* NbSn₂S₄Se₂ (P3m1): PBE+D3(BJ) DOS near EF (about ±0.4 eV) 0.255 states/eV per atom
* Al₄N₂SbP (Pm), V_Al⁰ (site 1 of 4), 32-atom cell: r2SCAN DOS near EF (about ±0.4 eV) 0.155 states/eV per atom
* HfRh₃ (Pm3̄m), Ti_Hf, 1 in 8: PBE DOS near EF (about ±0.4 eV) 0.908 states/eV per atom
* A15 Nb3Ga (Pm-3n): SCAN DOS near EF (about ±0.4 eV) 1.125 states/eV per atom